Calculations on KGd(CO3)2 in C2/c, monoclinic with r²SCAN yield an atomic volume of 13.3 Å³ per atom.
With r2SCAN+rVV10, we obtain for ZnZr8N4 in I4/m a K_0 of 149 GPa.
With r²SCAN, we obtain for Ho6NiBi2 in P-62m, hexagonal a shear modulus μ of 36 GPa and a Young's modulus E of 91 GPa.
With r²SCAN, we obtain for the GaAlP2(112) surface in P-4m2, tetragonal an E_vac − E_VBM of 5.77 eV.
Calculations on the Co(i) defect in Zn2HfO4 in C2/m, monoclinic with the study of a defect (r2SCAN, against HSE06's band edges) yield a mid-gap defect formation energy in the most favourable chemical-potential limit of 0.91 eV and a formation energy of the interstitial with the Fermi level at midgap, referenced to the pure element of 0.91 eV.
Calculations on CuAg in P4/mmm with r²SCAN yield an atomic volume of 14.4 Å³ per atom.
As measured, Li2SnS3 (C2/c) has a density of 3.507 g/cm³ (monoclinic, X-ray density). With r2SCAN+rVV10, we obtain for Li2SnS3 in C2/c, monoclinic a density of 3.52 g cm⁻³, a ΔE vs. competing phases of -24 meV per atom and a cohesive energy of 3.71 eV/atom.
With HSE06, we obtain for Sr(N3)2 in Fddd, orthorhombic a calculated E_g of 5.00 eV.